Simulation summary

1. HfSiO4 (P2): GGA-PBE hole mass (harmonic mean over directions) 2.342 m_e
2. Hf₃N₂O₃ (#63), pressure: 4 GPa: rSCAN hole mass (harmonic mean over directions) 0.990 m_e
3. BaPbHf₂O₆ (#123), under biaxial strain of -1.6% in the (001) plane: r2SCAN+SOC hole mass (harmonic mean over directions) 0.533 m_e, energy relative to the unstrained cell 9.271 meV/atom, mean in-plane stress, positive in tension -6.703 GPa
4. TiSnS₄ (#164): r2SCAN+rVV10 hole mass (harmonic mean over directions) 0.777 m_e
5. ordered In₀.₂₅Ga₀.₂₅Al₀.₅N (#6), under biaxial strain of +2.25% in the (010) plane: GGA-PBEsol hole mass (harmonic mean over directions) 0.473 m_e, energy relative to the unstrained cell 13.16 meV/atom, mean in-plane stress, positive in tension 7.907 GPa
6. spinel trisilicon tetranitride: WC (remark: doubtful) hole mass (harmonic mean over directions) 0.775 m_e
7. ordered Si₀.₅Ge₀.₅ (#119), under biaxial strain of -1.6% in the (001) plane: GLLB-SC hole mass (harmonic mean over directions) 0.164 m_e
8. ZrSiC2 (P63mc): GGA-PBE hole mass (harmonic mean over directions) 0.764 m_e
9. ordered Ba₀.₅Sr₀.₅HfO₃ (#225): rSCAN (remark: doubtful) hole mass (harmonic mean over directions) 1.221 m_e
10. fluorite-type SrCl2 (Fm-3m), +2% biaxial strain in the (001) plane: GGA-PBE hole mass (harmonic mean over directions) 1.101 m_e, energy relative to the unstrained cell 5.258 meV/atom, mean in-plane stress, positive in tension 1.407 GPa
11. SnHfO₃ (#148), under biaxial strain of -3% in the (0001) plane: r2SCAN+rVV10 hole mass (harmonic mean over directions) 0.480 m_e, energy relative to the unstrained cell 22.25 meV/atom, mean in-plane stress, positive in tension -7.080 GPa
12. ZrTi₂GeO₈ (#8): DFT-LDA hole mass (harmonic mean over directions) 2.317 m_e
13. ordered Ge₁.₅Si₁.₅N₄ (#5), lattice parameters set to Zr₃Si₃N₈ values: GGA-PBEsol (remark: doubtful) hole mass (harmonic mean over directions) 1.385 m_e
14. B₃PAsSb (#44): r2SCAN+rVV10 hole mass (harmonic mean over directions) 0.228 m_e
15. NaI (Fm-3m): r2SCAN meta-GGA hole mass (harmonic mean over directions) 0.815 m_e, melting point 863.7 K; vs measured: melting point 933 K (NaCl type)
16. ordered Sn₀.₅Si₀.₅O₂ (#4), +0.75% shear, axes [001] and [010]: r2SCAN meta-GGA (remark: doubtful) hole mass (harmonic mean over directions) 5.359 m_e
17. LuScSi₂O₇ (#5), biaxially strained by +3% in the (001) plane, cell otherwise fixed: vdW-DF-cx (remark: doubtful) hole mass (harmonic mean over directions) 2.181 m_e
18. Mg₄CuGaO₆ (#10), pressure: 2 GPa: mBJ (remark: doubtful) hole mass (harmonic mean over directions) 4.481 m_e
19. ordered Ta₀.₅Nb₀.₅N (#5), -2.4% strain applied along the [100] axis: WC hole mass (harmonic mean over directions) 0.767 m_e
20. Sc2AlN3 (Immm), +1% biaxial strain in the (001) plane: MS2 hole mass (harmonic mean over directions) 0.415 m_e, energy relative to the unstrained cell 3.152 meV/atom, mean in-plane stress, positive in tension 5.013 GPa
21. MnCl2 (C2/m), +3% shear strain between [010] and [100]: rev-vdW-DF2 (remark: doubtful) hole mass (harmonic mean over directions) 2.065 m_e
22. scandium orthoaluminate (#155): GGA-PBEsol (remark: doubtful) hole mass (harmonic mean over directions) 1.742 m_e
23. Zn₂CdGa₂GeO₈ (#8), -1.5% [010] uniaxial strain, lateral dimensions fixed: WC (remark: doubtful) hole mass (harmonic mean over directions) 2.279 m_e
24. ordered Ga₀.₅Al₀.₅As (#26): GGA-PBEsol hole mass (harmonic mean over directions) 0.185 m_e